Computed values

* Nb4InC2O (P-6m2), neutral In vacancy, 32-atom cell, from the pure elements: DFT-r2SCAN formation energy 1.7 eV